First-principles data

With HSE06 hybrid DFT, we obtain for F6 Ga1 In1 Si1 (space group P3m1) a computed band gap of 5.24 eV.

Calculations on neodymium palladium antimonide (NdPdSb₂) (space group P4/nmm) with r2SCAN meta-GGA (remark: 4f levels left out) yield a computed band gap of 0.00 eV.

With r2SCAN meta-GGA, we obtain for F2 O1 Ru1 (space group P2₁/c) a computed band gap of 0.57 eV.

Calculations on intermetallic MgAg₂Bi (space group P4/mmm) with r2SCAN meta-GGA yield a computed band gap of 0.00 eV.